* Nb2WMoCo8 [P3m1]: optB88-vdW density of states within about 0.4 eV of the Fermi level 1.541 states/eV per atom
* BaCoO2 [Cmme], +1.5% biaxial strain in the (010) plane, other dimensions held: GGA-PBEsol density of states within about 0.4 eV of the Fermi level 0.825 states/eV per atom, largest spin moment on one atom 2.049 μB, mean in-plane stress, positive in tension 3.473 GPa
* MgZrPd2 [P4/mmm]: r2SCAN-L density of states within about 0.4 eV of the Fermi level 0.767 states/eV per atom
* Ca2CoCuO4 [Immm], Immm order with 100% unlike pairs: HSE density of states within about 0.4 eV of the Fermi level 0.067 states/eV per atom, spin polarisation near the Fermi level -96.24 %, largest spin moment on one atom 2.579 μB
* VPt2Al4 [R-3m], +3% uniaxial strain parallel to [1-100]: HISS (remark: not the ground state) density of states within about 0.4 eV of the Fermi level 0.273 states/eV per atom
* ordered Si1.5Sn0.5C [P3m1], ε_biax = +1.5% in the (0001) plane, all other strains zero: BEEF-vdW density of states within about 0.4 eV of the Fermi level 0.104 states/eV per atom, energy relative to the unstrained cell 5.858 meV/atom, mean in-plane stress, positive in tension 3.913 GPa
* C8H24Cl2AgN4O8 [P-1]: TM density of states within about 0.4 eV of the Fermi level 0.060 states/eV per atom
* CaPd4O8 [R-3m]: r2SCAN+rVV10 (remark: doubtful: the average over energy may be far from the value at the Fermi level itself, and can even change the other way) density of states within about 0.4 eV of the Fermi level 0.750 states/eV per atom
* Mg2ScWO6 [R3], R3 order with 25% unlike pairs: SOGGA density of states within about 0.4 eV of the Fermi level 0.602 states/eV per atom
* Hf3CdC2 [P63/mmc], ε_biax = +2.4% in the (11-20) plane, all other strains zero: r²SCAN density of states within about 0.4 eV of the Fermi level 0.342 states/eV per atom, mean in-plane stress, positive in tension 7.505 GPa
* LiZr3C2 [P63/mmc], constrained to the MgZr3C2 lattice: SOGGA density of states within about 0.4 eV of the Fermi level 0.576 states/eV per atom
* FeCoMn4 [P21/m]: r²SCAN (remark: doubtful) density of states within about 0.4 eV of the Fermi level 0.698 states/eV per atom, spin polarisation near the Fermi level -24.75 %, largest spin moment on one atom 3.864 μB